the reaction AlH(CH3)2* → AlH(CH3)* + CH3* on Al-terminated RuAl(100) precovered with 1.9 PF3 per nm² (1.07 nm² cell) was studied in r²SCAN+rVV10//rev-vdW-DF2 (remark: this method puts whole depositions too far uphill; it may split as it lands), where its reaction energy for separately adsorbed reactants and products equals 0.64 eV.

Within r²SCAN+rVV10, the ligand transfer F* + AlCl3 → Cl* + AlFCl2, which hands Cl to a top Si atom (originally bonded to 3 N and 1 F) on β-Si3N4(0001) slab whose surface carries 6.0 F atoms and 6.0 NH species per nm² (1.50 nm² supercell) is found to have a ZPE correction to E_ads before reaction of 0.02 eV and a zero-point energy correction to the reaction energy, from separated reactants to separated products of -0.01 eV.

Within HSE06 ΔSCF on r²SCAN+rVV10 geometries, a Sn atom (bonded to 4 N) of intact adsorbed Sn(NMe2)4 on F/Si(100)-(2×1) (1 ML, one F per dimer atom) (adsorbate coverage of 0.85 per nm²) (remark: not checked against measurements; at best metastable, as a reacted form is lower; less sure, as electrons probably drifted into a level that the hole pulls down) is found to have a Sn 3d5/2 binding-energy shift from the gas-phase Sn(NMe2)4 reference (Sn bonded to 4 N) of 1.41 eV.

Within rev-vdW-DF2, the reaction Si3H8* → SiH3SiH2* + SiH3* on Si-terminated C54-TiSi2(111) precovered with 4.4 CH3CH(CH3)O per nm² (1.36 nm² cell) (remark: this method missed its lab check on clean surfaces' barriers; the surface itself rearranges; the layer rearranges into a higher form than its reference, and a lower one may exist; an adsorbed state may be short-lived; the layer has a lower arrangement that the search missed; the saddle has no imaginary mode on a rigid slab; counts from the reactant's rearranged layer; the top may be too high, as its layer is in a higher form than the reactant's; the search may have missed a lower arrangement of the layer) is found to have a reverse activation energy relative to the separately adsorbed products of 1.24 eV.

Os migration by the vacancy mechanism in Au in Fm-3m (on Au's site, paired with a vacancy of Au) was studied in PBEsol on r²SCAN geometries (remark: the same calculation in r2SCAN missed its lab check on differences between solutes; a moment differs between the k-meshes), where its diffusion activation energy at the equilibrium vacancy concentration equals 2.46 eV and its extrinsic diffusion activation energy (fixed vacancy concentration) equals 1.80 eV.

gaseous In(OH)(Me-amd)2 (name: bis(N,N'-dimethylacetamidinato)(hydroxo)indium) was studied in binary-encounter-Bethe (BEB) theory on G0W0 levels//ωB97X-D3(BJ) (remark: not checked against measurements), where its total ionization cross section at an incident electron energy of 8 eV equals 0.0711 Å², its total ionization cross section at an incident electron energy of 10 eV equals 0.929 Å², its total ionization cross section at an incident electron energy of 12 eV equals 2.60 Å², its total ionization cross section at an incident electron energy of 15 eV equals 6.14 Å², its total ionization cross section at an incident electron energy of 20 eV equals 14.2 Å² and its total ionization cross section at an incident electron energy of 30 eV equals 26.0 Å².

Within r²SCAN+rVV10 with HSE06 band edges, gold incorporated on the molybdenum sublattice in 2H-molybdenum diselenide (remark: spin-orbit coupling matters here, and is left out; less sure for a partly filled d or f shell) is found to have a (1+/0) CTL above the VBM of 0.25 eV, a (1+/0) CTL below the CBM of 1.14 eV, a (0/1-) CTL above the VBM of 0.73 eV and a (0/1-) CTL below the CBM of 0.67 eV.

Titanium incorporated on the aluminum sublattice in rhombohedral LAO in R-3c, rhombohedral (M_tot = 0 μ_B at q = +1, M_tot = 1 μ_B at q = 0) was studied in r²SCAN (remark: such values missed their lab check), where its E(q = +1, R_eq of q = 0) − E(q = +1, R_eq of q = +1) equals 0.92 eV, its S_HR in charge state +1, from the geometry of charge state 0 equals 19, its effective mode energy in charge state +1, one-dimensional +1/0 configuration coordinate equals 40 meV, its E(q = 0, R_eq of q = +1) − E(q = 0, R_eq of q = 0) equals 0.86 eV, its S_HR in charge state 0, from the geometry of charge state +1 equals 18 and its effective mode energy in charge state 0, one-dimensional +1/0 configuration coordinate equals 39 meV.

Within r²SCAN+rVV10, a single Ge adatom on Rh(110) (remark: this method missed its lab check on barriers; the slab's magnetism may be an artefact) is found to have a minimum activation energy for surface diffusion by hopping of 0.300 eV, an E_a for hopping along the second-fastest diffusion direction of 1.192 eV and an activation energy for adatom exchange with a surface atom of 0.742 eV.

Cobalt incorporated on the gallium sublattice in hexagonal gallium(III) nitride (charge +1, spin 5/2, about C3v symmetry, nucleus: Ga with 4 N at 1.93 to 1.98 Å, 3.2 Å from the atom with the most spin, mean of 6 alike) was studied in r²SCAN on HSE06 geometries (remark: the isotropic part lacks core polarization; in a test radical the isotropic part was over 25% off the all-electron value), where its ⁶⁹Ga isotropic hyperfine coupling equals -3.15 MHz and its axial hyperfine coupling constant b of ⁶⁹Ga (with A∥ = a + 2b) equals 1.60 MHz.

a lone Zr adatom at a square-microfaceted A step on Ni(111) was studied in r²SCAN+rVV10 (remark: this method missed its lab check on barriers), where its E_a for hopping on the upper terrace equals 0.067 eV, its diffusion barrier for hopping along the lower step edge equals 0.150 eV, its step-descent barrier by hopping, from the upper step edge equals 0.837 eV, its ES barrier for descent by hopping, E_saddle(step) − E_saddle(terrace) equals 1.131 eV, its exchange barrier for interlayer transport down the step, measured from the upper-edge site equals 0.251 eV and its ES barrier for descent by exchange, E_saddle(step) − E_saddle(terrace) equals 0.545 eV.

Within optB88-vdW//rev-vdW-DF2, the reaction 2/3 ScSi(s) + SiH2I2(g) → 2/3 ScI3(s) + 5/3 Si(s) + H2(g) (remark: not checked against measurements) is found to have a ΔE_rxn (electronic) of -2.22 eV, a reaction free energy ΔG(T = 200 °C, p_i = 1 bar for each gas) of -1.92 eV, a reaction free energy ΔG(T = 300 °C, p_i = 1 bar for each gas) of -1.86 eV and a reaction free energy ΔG(T = 400 °C, p_i = 1 bar for each gas) of -1.81 eV.

A Ga atom (bonded to 5 O at 1.88 to 2.30 Å) in amorphous In-Ga-O with In:Ga = 1:5 (non-defective cell, melt-quench realization 4) was studied in HSE06 on r²SCAN geometries (remark: such values missed their lab check; a learned potential made the glass), where its nuclear quadrupole coupling constant C_Q of ⁷¹Ga equals -23.0 MHz.

A defect pair of boron on the nitrogen site and interstitial hydrogen in h-boron nitride (at the measured lattice, charge 0, spin 1/2, about Cs symmetry, nucleus: B with 2 N at 1.43 to 1.44 Å and 1 B at 1.59 Å, 1.59 Å from the atom with the most spin, mean of 2 alike) was studied in HSE06 (remark: in a test radical the isotropic part was over 25% off the all-electron value), where its smallest-magnitude ¹¹B A-tensor principal component equals -7.85 MHz, its intermediate-magnitude principal value of A(¹¹B) equals -17.8 MHz, its largest-magnitude principal value of the ¹¹B hyperfine tensor equals -20.0 MHz and its core contribution to A_iso(¹¹B) equals -0.49 MHz.

Within r²SCAN+rVV10, wz-AlN:Zn,Ti with 16.7% Zn and 16.7% Ti as percentages of all cation sites ((0001) film, ε_xx = ε_yy = -2%, single SQS cell (Al32Zn8Ti8N48), lowest unconstrained switching pathway found, 48 f.u. switched) (remark: not checked against measurements) is found to have a polarization switching barrier of 92.2 meV per formula unit.

Within PBE0-D3(BJ) on r²SCAN+rVV10 geometries, the reaction Ge-O + HBr → Ge-Br + H-O of one molecule with one Ge-O bond in amorphous GeO2 (mean over 3 typical bonds) (remark: the same calculation in r2SCAN+rVV10 missed its lab check on reaction energies; a learned potential made the glass; at some sites the attacked bond doesn't fully break) is found to have a product-state energy with the free molecule plus empty glass as the zero of energy (negative = more stable) of 0.44 eV.

Al/Ni-terminated NiAl(110) with one Ni atom 2.1 Å below the surface replaced by Nb was studied in rev-vdW-DF2, where its height of the niobium atom over the uppermost atoms of the pristine surface equals -1.81 Å, its off-center displacement of Nb equals 0.33 Å, its nearest-neighbor Nb–Ni distance equals 2.56 Å, its nearest-neighbor Nb–Al distance equals 2.63 Å, its AIM atomic charge q_Nb equals -0.25 e and its largest shift in a host atom's position equals 0.41 Å.

An O atom (neighbours In at 2.12 Å (which has 6 O), In at 2.15 Å (5 O), In at 2.18 Å (6 O)) in amorphous In-Zn-O with In:Zn = 5:1 (pristine, quenched model 1, 1 eV broadening, energies calibrated against the measured ZnO peak) was studied in r²SCAN with a full core hole (remark: such values missed their lab check; a learned potential made the glass), where its O K-edge onset energy (σ = 0.25 Mb) equals 530.84 eV, its O K-edge XAS centroid (528–548 eV) equals 538.06 eV, its oxygen K-edge absorption peak energy (1st of 3 peaks) equals 532.9 eV, its O K-edge absorption peak energy (2nd of 3 peaks) equals 537.7 eV and its O K-edge absorption peak energy (3rd of 3 peaks) equals 539.1 eV.

Within transition-state theory on r²SCAN+rVV10, a single Bi adatom on clean AlN(10-10) (remark: this method missed its lab check on barriers; assumes that the spin changes freely along the path) is found to have a jump rate per path in the next-easiest direction after the easiest at 25 °C of 1e-09 s⁻¹, a jump rate per path in the next-easiest direction after the easiest at 100 °C of 2.6e-05 s⁻¹, a jump rate per path in the next-easiest direction after the easiest at 250 °C of 2.8 s⁻¹ and a jump rate per path in the next-easiest direction after the easiest at 400 °C of 1700 s⁻¹.

C_O near the a-Al2O3/a-InGaZnO4 interface (d_int = 3.5 Å (in a-InGaZnO4, from interface #2)) was studied in TASK (remark: one site in one model; the glass itself may hold the carrier; a nearby site is lower; a lower state of another sort isn't counted; includes a wider rearrangement of the stack; an unsure charge correction; the same calculation in HSE06 missed its lab check), where its +6/+4 CTL referenced to the VBM of amorphous InGaZnO4 equals 1.66 eV.

Within TASK, S on Si's site near the interface of pseudomorphic Si0.75Ge0.25 on Si(001) (at a depth of 3.4 Å in the Si from interface 1) (remark: one site in one model; the same calculation in HSE06 missed its lab check) is found to have an ε(+2/+1) − E_VBM, Si0.75Ge0.25 of 0.04 eV and an ε(+1/0) − E_VBM, Si0.75Ge0.25 of 0.59 eV.

Within LAK on r²SCAN geometries, an O atom (bonded to 4 Zn; 3.33 Å from the defect) at an O vacancy with one H 3.9 Å away (charge -1; as H on metal; the missing O was bonded to 1 In and 3 Zn; the metals nearest to the vacant site are Zn at 1.5 Å, Zn at 1.7 Å, Zn at 1.8 Å, Zn at 2.6 Å and Zn at 2.9 Å) in amorphous In-Zn-O with In:Zn = 1:3 (remark: such values missed their lab check; a learned potential made the glass; metals trap two of the electrons, and in HSE06 such forms are almost never as stable as charge +1) is found to have a ¹⁷O quadrupolar coupling constant C_Q of -1.66 MHz.

gaseous Re(SiH2Cl)Cl4 was studied in PBE0-D3(BJ)//ωB97X-D3(BJ) (remark: the singlet is spin-contaminated, so the true gap may be twice this; strong spin-orbit coupling is left out), where its energy of the singlet state with respect to the triplet state equals 29.7 kJ mol⁻¹.

Within r²SCAN, a defect pair of tungsten incorporated on the indium sublattice and zinc incorporated on the indium sublattice in bixbyite indium(III) oxide (+2 charge state, on the indium site with 6 oxygen neighbors between 2.13 and 2.23 Å) (remark: such values missed their lab check) is found to have an initial-state shift in O 1s core-electron binding energy (ΔCEBE) from its perfect-crystal value, for a single atom 3.0 Å from the defect center of 1.47 eV, an initial-state ΔE_B(O 1s), defective minus perfect crystal, for a single atom 3.4 Å from the defect centre (lower signed value of 2 site types there) of 0.33 eV, an initial-state chemical shift of the oxygen 1s binding energy, referenced to the perfect lattice, for the atom with the higher value of 2 distinct kinds lying 3.4 Å from the centre of the defect of 1.30 eV and an initial-state shift in O 1s core-electron binding energy (ΔCEBE) from its perfect-crystal value, for a single atom 3.9 Å from the defect center of 1.04 eV.

Within PW6B95-D3(BJ)//ωB97X-D3(BJ), the gas-phase conversion of WBr5 to WBr4I via protonolysis by HI with release of HBr (remark: the same calculation in ωB97M-V missed its lab check on activation energies; strong spin-orbit coupling is left out) is found to have a ΔH‡(298 K) relative to separated reactants on the doublet surface of 6.0 kJ mol⁻¹.

Within PBEsol on r²SCAN geometries, the recoil ejection of HfF3 from the surface of fluorinated monoclinic HfO2(001) (7.6 bridging F per nm²) after a further 0.9 replacements per nm² of O by 2 F (whole-group outward normal kick of HfF3 (shared ligands counted), surface bonds 4 Hf-O + 3 F-Hf, Hf depth 2.30 Å below the highest atom, 1.06 nm² cell at 0 K) (remark: not checked against measurements) is found to have a frozen-geometry removal energy E_rem of neutral HfF3 of 15.25 eV.

A defect pair of magnesium incorporated on the gallium sublattice and oxygen incorporated on the phosphorus sublattice in zinc blende gallium(III) phosphide in F-43m, cubic (charge -2, atom: Mg with 1 O at 1.98 Å, 3 P at 2.58 to 2.63 Å and 1 Ga at 2.88 Å, part of the defect) was studied in PBEsol ΔSCF on r²SCAN geometries (remark: such values missed their lab check, which had only other elements; one k-point can split like atoms by about 0.3 eV; the frozen core may make Mg's shifts 10 to 20% too large), where its Mg 2p core-level shift with respect to Mg_Ga in the -1 charge state equals 0.23 eV.

Within ωB97X-D3(BJ), gaseous Te(OH)(OtBu)⁺ (doublet, cation of: (tert-butoxo)(hydroxo)tellurium) is found to have a ZPE of 3.789 eV.

Within r²SCAN, W migration by the vacancy mechanism in HfC in Fm-3m (on Hf's site, paired with a vacancy of Hf) is found to have a tungsten Bader net charge in the minimum-energy state of 1.58 e, a magnetic moment of W in the lowest-energy state of 0 μB, a relaxation volume in the lowest-energy state of -2.7 Å3 and a d_min(W-C) in the lowest-energy configuration of 2.02 Å.

A random atom in amorphous Ga-Zn oxide (Ga:Zn = 1:1) (defect-free) was studied in r²SCAN ΔSCF (remark: not checked against measurements; a learned potential made the glass), where its average Ga 2p chemical shift from the mean gallium binding energy in the defect-free film (16 sites) equals -0.02 eV, its lowest Ga 2p core-level shift among 16 sites, relative to the mean Ga 2p binding energy of the defect-free film equals -0.38 eV, its Ga 2p core-level shift (CLS) from the mean Ga 2p BE of the defect-free film, maximum across 16 sites equals 0.37 eV, its 1-standard-deviation spread of the Ga 2p XPS chemical shift over 16 sites equals 0.21 eV, its avg. ΔBE(Ga 2p) (13 sites bonded to 4 O, vs. mean Ga BE of the defect-free film) equals 0.00 eV and its avg. ΔBE(Ga 2p) (3 sites bonded to 5 O, vs. mean Ga BE of the defect-free film) equals -0.12 eV.

A defect pair of zinc incorporated on the aluminum sublattice and an oxygen vacancy in sapphire (aluminum oxide) (charge 0, spin 1/2, about C1 symmetry, nucleus: Zn with 4 O at 1.96 to 2.17 Å, part of the defect and with the most spin) was studied in HSE06 (remark: the isotropic part lacks core polarization), where its zinc-67 hyperfine interaction along the principal axis of weakest coupling equals 207 MHz, its intermediate-magnitude principal value of the ⁶⁷Zn hyperfine tensor equals 207 MHz and its principal component of A(⁶⁷Zn) with the largest absolute value equals 240 MHz.

Within r²SCAN, interstitial Re in V2AlC in P63/mmc is found to have a Re site moment, m(Re) of 0 μB, a V_rel of 17.8 Å3, a shortest Re-Al interatomic distance of 2.29 Å and a shortest Re-V interatomic distance of 2.49 Å.